First-principles data

At the r²SCAN level, cubic Ag3SbO4 (P-43n) (uniaxially strained by +2% along [110]) shows a density of states within about 0.4 eV of the Fermi level of 0.367 states/eV per atom, an energy relative to the unstrained cell of 0.289 meV/atom and a uniaxial stress, positive in tension of 0.422 GPa.
According to HSE06, tetragonal Co2HfGa (P4/mmm) has a density of states within about 0.4 eV of the Fermi level of 0.347 states/eV per atom and a highest zone-centre vibration of the computed cell of 245.6 cm⁻¹.
According to HSE06, FeCo2Ge (P4/mmm) has a density of states within about 0.4 eV of the Fermi level of 0.149 states/eV per atom, a spin polarisation near the Fermi level of 55.83 % and a largest spin moment on one atom of 3.313 μB.
At the r²SCAN+rVV10 level, cubic CrO2 (Pa-3) shows a density of states within about 0.4 eV of the Fermi level of 0.222 states/eV per atom, a spin polarisation near the Fermi level of 100 % and a largest spin moment on one atom of 2.157 μB.
At the r²SCAN+D3(BJ)-ATM level, tetragonal Mg2Y6GaSi3 (I4mm) shows a density of states within about 0.4 eV of the Fermi level of 0.711 states/eV per atom.
At the r²SCAN level, monoclinic Sc2ZrPdPt2 (C2/c) shows a density of states within about 0.4 eV of the Fermi level of 0.487 states/eV per atom and a highest zone-centre vibration of the computed cell of 233.1 cm⁻¹.
According to HSE06+D3(BJ), Ti2Mo2S5Te3 (P3m1) has a density of states within about 0.4 eV of the Fermi level of 0.215 states/eV per atom, a shear modulus (Hill average) of 25.64 GPa, a Young's modulus (Hill average) of 66.46 GPa, an elastic constant C11 of 116.2 GPa, an elastic constant C12 of 64.68 GPa and an elastic constant C13 of 18.16 GPa.
According to PBEsol, hexagonal TiZr3Nb2N6 (P-6m2) has a density of states within about 0.4 eV of the Fermi level of 0.385 states/eV per atom, a shear modulus (Hill average) of 155.6 GPa, a Young's modulus (Hill average) of 395.9 GPa, an elastic constant C11 of 525.0 GPa, an elastic constant C12 of 177.0 GPa and an elastic constant C13 of 154.9 GPa.
According to LDA, orthorhombic Ir6Zn3Al2Ga (Immm) (sheared by +3.6% between the [001] and [010] axes) has a density of states within about 0.4 eV of the Fermi level of 0.316 states/eV per atom.
At the optB88-vdW level, orthorhombic Cr3ReFe2Al2 (Fmmm) shows a density of states within about 0.4 eV of the Fermi level of 0.960 states/eV per atom.
According to PBEsol, Fe2Pt2Ga (C2/m) has a density of states within about 0.4 eV of the Fermi level of 0.761 states/eV per atom, a spin polarisation near the Fermi level of -43.94 %, a highest zone-centre vibration of the computed cell of 239.2 cm⁻¹ and a largest spin moment on one atom of 2.684 μB.
According to rev-vdW-DF2, PtPbSeTe (Amm2) has a density of states within about 0.4 eV of the Fermi level of 0.539 states/eV per atom and a highest zone-centre vibration of the computed cell of 199.2 cm⁻¹.
At the PBEsol+SOC level, trigonal Sn2GeSi9 (P3m1) shows a density of states within about 0.4 eV of the Fermi level of 0.129 states/eV per atom.
According to HISS, orthorhombic Co4HfNbSi4 (Cmmm) has a density of states within about 0.4 eV of the Fermi level of 0.276 states/eV per atom, a shear modulus (Hill average) of 145.1 GPa, a Young's modulus (Hill average) of 360.8 GPa, a highest zone-centre vibration of the computed cell of 552.2 cm⁻¹, an energy of mixing from Co2HfSi2 and Co2NbSi2 in the I4/mmm structure of 6.604 meV/atom and a Poisson's ratio (Hill average) of 0.243.
At the r²SCAN+D3(BJ)-ATM+SOC level, tetragonal Zr2Ge (P4/nmm) shows a density of states within about 0.4 eV of the Fermi level of 0.672 states/eV per atom.
At the vdW-DF-cx level, CrFe2Ir9 (P-3m1) shows a density of states within about 0.4 eV of the Fermi level of 1.071 states/eV per atom, a spin polarisation near the Fermi level of 19.88 % and a largest spin moment on one atom of 2.705 μB.
At the WC level, monoclinic PtCuTe4 (P2/m) shows a density of states within about 0.4 eV of the Fermi level of 0.539 states/eV per atom.
According to r²SCAN+SOC, tetragonal Zr2N (P42/mnm) has a density of states within about 0.4 eV of the Fermi level of 0.462 states/eV per atom.
At the rVV10 level, trigonal Ti4S5Te3 (P3m1) (uniaxially strained by -1.2% along [11-20]) shows a density of states within about 0.4 eV of the Fermi level of 0.552 states/eV per atom, an energy relative to the unstrained cell of 0.843 meV/atom and a uniaxial stress, positive in tension of -0.914 GPa.
At the PBEsol level, trigonal VMo2Co9 (P-3m1) shows a density of states within about 0.4 eV of the Fermi level of 0.951 states/eV per atom, a shear modulus (Hill average) of 163.2 GPa, a Young's modulus (Hill average) of 411.9 GPa, a highest zone-centre vibration of the computed cell of 300.2 cm⁻¹, an energy of mixing from VCo3 and MoCo3 in the Pm-3m structure of -0.344 meV/atom and a Poisson's ratio (Hill average) of 0.262.
When unstrained MnN (θ, tetragonally distorted rocksalt, I4/mmm) is measured, the ordered moment is 3.3 μB (for Mn, 298 K, neutron powder diffraction). At the HSE06 level, θ-MnN (I4/mmm) (+3% uniaxial strain along [110]) shows a density of states within about 0.4 eV of the Fermi level of 0.202 states/eV per atom, a largest spin moment on one atom of 3.730 μB and a uniaxial stress, positive in tension of 3.680 GPa.
According to HSEsol, rhombohedral Ge (R-3m) (remark: doubtful) has a density of states within about 0.4 eV of the Fermi level of 0.297 states/eV per atom and a highest zone-centre vibration of the computed cell of 202.3 cm⁻¹.
According to HSE06, cubic Hf4GeC3 (Pm-3m) has a density of states within about 0.4 eV of the Fermi level of 0.109 states/eV per atom.
According to PBEsol, ScZn2 (P-62m) has a density of states within about 0.4 eV of the Fermi level of 0.538 states/eV per atom and an energy relative to the P6/mmm structure of 12.45 meV/atom.